Calculated properties

* the gas-phase reaction MoOF4 + Si(OH)(NH2)3 → MoO(OSi(NH2)3)F3 + HF, second reactant: a molecular model of a silanol on nitride; surface modeled: silicon nitride: PW6B95-D3(BJ)//ωB97X-D3(BJ) (remark: not checked against measurements) singlet TS enthalpy relative to isolated reactants (T = 298 K) -3.9 kJ/mol
* gas-phase reaction Co(iPr-amd)2 + NH3 → Co(NH2)(iPr-amd) + HiPr-amd, iPr-amd: N,N'-diisopropylacetamidinato: PBE0-D3(BJ) (remark: not checked against measurements; the saddle lies below the separated products; the reactants first form a complex; the barrier from the reactants' complex may be much higher) ΔH‡ (298 K), one step, relative to separated reactants -23.9 kJ/mol, entropic term ΔS‡ of the one-step barrier at 298 K and 1 bar, measured from separated reactants -174 J/(mol K)
* gas-phase silylation reaction ScCl<sub>3</sub> + Si<sub>2</sub>H<sub>6</sub> → Sc(SiH<sub>3</sub>)Cl<sub>2</sub> + SiH<sub>3</sub>Cl: PW6B95-D3(BJ)//ωB97X-D3(BJ) (remark: not checked against measurements; the saddle lies below the separated products) singlet TS enthalpy relative to isolated reactants (T = 298 K) 84.5 kJ/mol
* gas-phase reaction cyclo[C(CH2CH3)CH2CH2CH2CH2CH] → cyclo[C(CH2CH3)CHCH2CH2CHCH] + H2: rev-vdW-DF2//PBE0-D3(BJ) (remark: the same calculation in ωB97M-V missed its lab check on main-group barriers) enthalpy of activation at 298 K for a single step 216.9 kJ/mol
* gas-phase reaction Si(NMe2)(OMe)3 → SiH(OMe)3 + MeN=CH2: r²SCAN-D4//PBE0-D3(BJ) (remark: not checked against measurements; a structure keeps a stray imaginary mode) ΔH‡ (298 K), one step 310.3 kJ/mol
* gas-phase reaction GeMe3(NMe2) → GeHMe3 + MeN=CH2: ωB97M(2)//PBE0-D3(BJ) (remark: not checked against measurements) ΔH‡ (298 K), one step 341.5 kJ/mol
* addition WOCl<sub>4</sub>(g) + SiH<sub>4</sub>(g) → WH(SiH<sub>3</sub>O)Cl<sub>4</sub>(g): ωB97M-V//ωB97X-D3(BJ) (remark: not checked against measurements) singlet TS enthalpy relative to isolated reactants (T = 298 K) 102.1 kJ/mol
* gas-phase reaction RuCp(allyl)(CO) + NH3 → RuCp(NH2)(CO) + propene: CCSD(T)//PBE0-D3(BJ) (remark: not checked against measurements; the barrier from the reactants' complex may be much higher) ΔH‡ (298 K), one step, relative to separated reactants 109.7 kJ/mol
* the gas-phase reaction BaCp2 + H2O → BaCp(OH) + CpH: CCSD(T)//PBE0-D3(BJ) (remark: not checked against measurements; the saddle lies below the separated products; the barrier from the reactants' complex may be much higher) ΔH‡ (298 K), one step, relative to separated reactants 27.1 kJ/mol
* gas-phase reaction TiI4 + HF → TiFI3 + HI: ωB97M-V//PBE0-D3(BJ) (remark: not checked against measurements; the barrier from the reactants' complex may be much higher) ΔH‡ (298 K), one step, relative to separated reactants 34.0 kJ/mol, ΔG‡ (298 K, 1 bar), one step, relative to separated reactants 71 kJ/mol, ΔG‡ (500 K, 1 bar), one step, relative to separated reactants 97 kJ/mol, ΔG‡ (700 K, 1 bar), one step, relative to separated reactants 122 kJ/mol
* gas-phase reaction SiCl4 + H2S → SiCl3(SH) + HCl: r²SCAN-D4//PBE0-D3(BJ) (remark: not checked against measurements; the barrier from the reactants' complex may be much higher) ΔH‡ (298 K), one step, relative to separated reactants 139.9 kJ/mol
* gas-phase reaction SnH3(SH) → SnH2 + H2S: CCSD(T)//PBE0-D3(BJ) (remark: not checked against measurements) ΔH‡ (298 K), one step 180.6 kJ/mol
* gas-phase reaction BH3 → BH + H2: ωB97M-V (remark: this method missed its lab check on main-group barriers) enthalpy of activation at 298 K for a single step 354.2 kJ/mol, entropy of activation at 298 K and 1 bar for a single step 23 J/(mol K)
* the gas-phase reaction CH3CH2SH + Si(O)(OSiH3)3 → CH2CH2SH + Si(OH)(OSiH3)3, second reactant: a molecular model of a non-bridging oxygen, which is an Si-O radical; surface modeled: silica: r²SCAN-D4//ωB97X-D3(BJ) (remark: not checked against measurements) enthalpy of activation at 298 K (doublet pathway, from separated reactants) -36.8 kJ/mol
* gas-phase reaction Zr(MeCp)2Me(OMe) + HF → Zr(MeCp)MeF(OMe) + MeCpH: CCSD(T)//PBE0-D3(BJ) (remark: not checked against measurements; the barrier from the reactants' complex may be much higher) ΔH‡ (298 K), one step, relative to separated reactants 63.0 kJ/mol
* gas-phase reaction Bi(NEtMe)3 + H2O → Bi(NEtMe)2(OH) + HNEtMe: PBE0-D3(BJ) (remark: not checked against measurements; the barrier from the reactants' complex may be much higher) ΔH‡ (298 K), one step, relative to separated reactants -6.0 kJ/mol, entropic term ΔS‡ of the one-step barrier at 298 K and 1 bar, measured from separated reactants -155 J/(mol K)
* the gas-phase reaction CH3C(O)OH + Si(OH)3(Si(OH)3) → SiH(OH)3 + Si(OH)3(OC(O)(CH3)), second reactant: a molecular model of an oxygen vacancy, which is an Si-Si bond; surface modeled: silica: ωB97M-V//ωB97X-D3(BJ) (remark: not checked against measurements) singlet TS enthalpy relative to isolated reactants (T = 298 K) 104.8 kJ/mol
* the gas-phase protolysis TiF4 + N2H4 → Ti(NH2NH)F3 + HF: ωB97M-V//ωB97X-D3(BJ) (remark: this method missed its lab check on activation energies; the saddle lies below the separated products) singlet TS enthalpy relative to isolated reactants (T = 298 K) 31.9 kJ/mol
* gas-phase reaction Ru(EtCp)Me(CO)2 + NH3 → Ru(EtCp)(NH2)(CO)2 + CH4: CCSD(T)//PBE0-D3(BJ) (remark: not checked against measurements; the barrier from the reactants' complex may be much higher) ΔH‡ (298 K), one step, relative to separated reactants 242.7 kJ/mol
* gas-phase reaction PtMe2(cod) + HF → PtMeF(cod) + CH4, cod: 1,5-cyclooctadiene: CCSD(T)//PBE0-D3(BJ) (remark: not checked against measurements; the barrier from the reactants' complex may be much higher) ΔH‡ (298 K), one step, relative to separated reactants 93.0 kJ/mol
* gas-phase reaction Co(EtCp)2 → Co + [CH3][CH2][C]1[CH][CH][CH][CH]1[CH]1[CH][CH][CH][C]1[CH2][CH3]: RPBE//PBE0-D3(BJ) (remark: the same calculation in ωB97M-V missed its lab check on main-group barriers; the saddle lies below the separated products; a ground state's spin is unsure; a bond opens before this saddle, over an unknown barrier; the products need a change of spin) enthalpy of activation at 298 K for a single step 249.0 kJ/mol
* gas-phase abstraction Si(CH3)3(N(CH3)2) + CH3 → Si(CH2)(CH3)2(N(CH3)2) + CH4: PBE0-D3(BJ)//ωB97X-D3(BJ) (remark: the same calculation in ωB97M-V missed its lab check on activation energies) enthalpy of activation at 298 K (doublet pathway, from separated reactants) 34.8 kJ/mol
* gas-phase reaction Al(tBu)3 + H2O → Al(tBu)2(OH) + isobutane: PBE0-D3(BJ) (remark: not checked against measurements; the reactants first form a complex; the barrier from the reactants' complex may be much higher) ΔH‡ (298 K), one step, relative to separated reactants -26.1 kJ/mol, entropic term ΔS‡ of the one-step barrier at 298 K and 1 bar, measured from separated reactants -161 J/(mol K)
* gas-phase reaction Al(C2H5)2(acac) → Al(CH3C(O)CHC(CH2)O)(C2H5) + C2H6, acac: acetylacetonate: r²SCAN-D4//PBE0-D3(BJ) (remark: the same calculation in ωB97M-V missed its lab check on main-group barriers) enthalpy of activation at 298 K for a single step 206.0 kJ/mol
* protolytic elimination of HBr from TaBr<sub>5</sub> + HCl to form TaBr<sub>4</sub>Cl in the gas phase: ωB97M-V//ωB97X-D3(BJ) (remark: this method missed its lab check on activation energies) singlet TS enthalpy relative to isolated reactants (T = 298 K) 16.6 kJ/mol
* the gas-phase reaction CoCp2 + Si(NH2)4 → Co(NHSi(NH2)3)Cp + CpH, second reactant: a molecular model of an amino group; surface modeled: silicon nitride: ωB97M-V//ωB97X-D3(BJ) (remark: not checked against measurements; another of the model's groups binds in the highest saddle, which may lie too low) enthalpy of activation at 298 K (doublet pathway, from separated reactants) 109.1 kJ/mol
* gas-phase reaction Ga(acac)3 + H2O → Ga(OH)(acac)2 + Hacac, acac: acetylacetonato: r²SCAN-D4//PBE0-D3(BJ) (remark: not checked against measurements; a lower saddle may have been missed; the barrier from the reactants' complex may be much higher) ΔH‡ (298 K), one step, relative to separated reactants 73.2 kJ/mol
* gas-phase metathesis of HfI<sub>4</sub> with SiH<sub>3</sub>N(CH<sub>3</sub>)<sub>2</sub> to form Hf(N(CH<sub>3</sub>)<sub>2</sub>)I3 and SiH<sub>3</sub>I: ωB97M-V//ωB97X-D3(BJ) (remark: not checked against measurements) singlet TS enthalpy relative to isolated reactants (T = 298 K) 30.3 kJ/mol
* gas-phase reaction Ga(NEtMe)3 + NH3 → Ga(NH2)(NEtMe)2 + HNEtMe: r²SCAN-D4//PBE0-D3(BJ) (remark: not checked against measurements; the saddle lies below the separated products; the reactants first form a complex; the barrier from the reactants' complex may be much higher) ΔH‡ (298 K), one step, relative to separated reactants -20.3 kJ/mol
* gas-phase reaction BiH2(NiPr2) → BiH3 + iPrN=CMe2: ωB97M-V//PBE0-D3(BJ) (remark: not checked against measurements) ΔH‡ (298 K), one step 233.4 kJ/mol, one-step Gibbs energy of the transition state relative to the reactants at 298 K and 1 bar 234 kJ/mol, one-step Gibbs energy of the transition state relative to the reactants at 500 K and 1 bar 233 kJ/mol, one-step Gibbs energy of the transition state relative to the reactants at 700 K and 1 bar 233 kJ/mol
* gas-phase reaction Al(iPr-amd)Cl2 → AlHCl2 + CH3CH(CH3)NC(CH3)NC(CH3)CH3, iPr-amd: N,N'-diisopropylacetamidinate: PBE0-D3(BJ) (remark: the same calculation in ωB97M-V missed its lab check on main-group barriers; the saddle lies below the separated products; a bond opens before this saddle, over an unknown barrier) enthalpy of activation at 298 K for a single step 179.5 kJ/mol, entropy of activation at 298 K and 1 bar for a single step -19 J/(mol K)
* the gas-phase reaction Co(MeCp)(CO)2 + NH3 → Co(NH2)(CO)2 + MeCpH: ωB97M(2)//PBE0-D3(BJ) (remark: not checked against measurements; the saddle lies below the separated products; the products need a change of spin; the barrier from the reactants' complex may be much higher) ΔH‡ (298 K), one step, relative to separated reactants 218.6 kJ/mol